{"formula": "orthorhombic Si1 Ta2", "sg": "Pnma", "case": "neutral antisite silicon on the tantalum sublattice (Si_Ta) (9-fold site), 24-atom cell", "xc": "DFT-r2SCAN", "average DOS within approximately ±0.4 eV of the Fermi level [states/eV per atom]": 0.346}
{"formula": "cubic Ba1 Si1 Sr1 (1 1 0)", "sg": "F-43m", "case": "13.6 Å film", "xc": "DFT (LDA)", "surface energy σ [J/m2]": 0.70}
{"formula": "orthorhombic Ba1 O3 Ti1", "sg": "Amm2", "xc": "DFT-HSE06", "calculated bandgap [eV]": 3.55, "lab value": "Ba1 O3 Ti1 (tetragonal, P4mm): band gap = 3.3 eV"}
{"formula": "MoRh2Al", "sg": "P4/mmm", "case": "(110) surface, 4.0 Å film", "xc": "DFT-r2SCAN", "surface energy σ [J/m2]": 2.51}
{"formula": "SrVSi2O7", "sg": "P21/m", "case": "Nb substituting for V, 1 in 4", "xc": "CAM-B3LYP", "highest spin moment of any atom [Bohr magnetons]": 0.790}
{"formula": "tetragonal As2 Co2 La1", "sg": "I4/mmm", "xc": "DFT-PBEsol", "average DOS within approximately ±0.2 eV of the Fermi level [states/eV per atom]": 0.542, "spin polarization near EF [%]": -0.88, "highest spin moment of any atom [Bohr magnetons]": 0.789}
{"formula": "tetragonal Bi1 Ga1 Hf2 Ni2", "sg": "I-42d", "xc": "DFT-PBEsol", "elastic stiffness c13 [GPa]": 79.10, "elastic stiffness c33 [GPa]": 241.8, "elastic stiffness c44 [GPa]": 72.59, "Poisson's ratio (Voigt–Reuss–Hill average)": 0.261, "vL (polycrystal) [km s⁻¹]": 4.510, "S-wave velocity of the polycrystalline material [km s⁻¹]": 2.564}
{"formula": "PdW15", "sg": "R-3m", "case": "close pair", "xc": "DFT-HSE06", "remark": "doubtful: it includes the strain energy of another functional's geometry", "energy change ΔE on forming the pair from isolated defects [eV]": -0.637}
{"formula": "orthorhombic Mg5 Pt1 Rh2", "sg": "Pbam", "case": "cobalt substituting for platinum (Co_Pt), 1 in 4", "xc": "r2SCAN+rVV10", "average DOS within approximately ±0.4 eV of the Fermi level [states/eV per atom]": 0.380}
{"formula": "monoclinic Ag1 Cd1 K1 S2", "sg": "P2/c", "case": "neutral antisite silver on the cadmium sublattice (Ag_Cd), 30-atom cell", "xc": "DFT-r2SCAN", "average outward breathing displacement of the defect's nearest neighbours [Å]": -0.035, "maximum host-atom displacement [Å]": 0.228}
{"formula": "hexagonal Ag1 La3 Se7 Sn1", "sg": "P6_3", "case": "iodine substituting for selenium (I_Se) (site 2 of 3), 1 in 14", "xc": "DFT-PBEsol", "remark": "doubtful: the moment doesn't fit the electron count, so bands are partly filled on this k-mesh", "net magnetic moment of the simulation cell (spin only) [Bohr magnetons]": 0.663, "highest spin moment of any atom [Bohr magnetons]": 0.100}
{"formula": "As2 Mg2 Y1", "case": "(11-20)-oriented slab, about 11 Å thick (on the ordered crystal's own axes), with Cd for the outermost Mg", "xc": "TASK", "vacuum work function [eV]": 3.82}